Calculated properties

Pt4AgTiCu4 in Pmmm, -1.5% biaxial strain in the (100) plane; HSE06 hybrid DFT; atomic volume: 14.0 Å³/atom